With r2SCAN, we obtain for orthorhombic BeHgZn3Te5 [Imm2] an electron band mass of 0.12 m_0.
With r2SCAN, we obtain for HgCsAs$_3$O$_6$ [R3] (remark: doubtful: two programs disagree under PBEsol) an electron band mass of 1.02 m_0.
With LDA, we obtain for Rb2LaInO4 [P2/m] an electron band mass of 0.30 m_0.
With r2SCAN, we obtain for CuLaO$_2$ [P6$_3$/mmc] an electron band mass of 0.86 m_0.
Calculations on LiHS (lithium hydrosulfide) [Pmc2$_1$] with TASK yield an electron band mass of 0.57 m_0.
Calculations on GeH$_2$Cl$_2$ [C2/m] with LDA (remark: doubtful: it relaxed to a cell whose proportions differ from the given one's by over 8%) yield an electron band mass of 0.46 m_0.
Calculations on SiI3At [Pmn21] with HSE06+D3 yield an electron band mass of 1.70 m_0.
With PBEsol, we obtain for Li$_2$SiSO$_6$ [R3] an electron band mass of 0.97 m_0.